First-principles data

At the MACE-MPA-0+D3(BJ) (machine-learned potential) level, orthorhombic ZnMgO2 in No. 26 shows a volume of 12.0 Å³ per atom.
At the DFT-PBEsol level, rhombohedral GaAlF6 in No. 148 (+0.75% biaxial strain parallel to (0001)) shows a computed band gap of 5.64 eV.